* BeCuAgSnTe4 in I-4: r2SCAN+SOC (remark: doubtful: it includes the strain energy of another functional's geometry) energy of mixing ΔE_mix (reference states: BeCu₂SnTe₄ and BeAg₂SnTe₄, both in space group I4̄) 3.225 meV per atom